DFT results

| Compound | Symmetry | Case | Method | Theoretical band gap [eV] |
|---|---|---|---|---|
| ZnAl1.5Ga0.5O4 | Fd-3m | random alloy | HSE06 | 5.56 |
| GdV₀.₂₅Al₀.₇₅O₃ | Pnma, #62 | random-alloy phase | HSE06 | 2.95 |